With SG4, we obtain for Be$_2$GeP$_4$Si (I$\bar{4}$, no. 82) a volume of 16.7 Å³/atom.

With hybrid DFT (HSE06), we obtain for Zr2C (P-31m) a volume of 16.8 Å³/atom.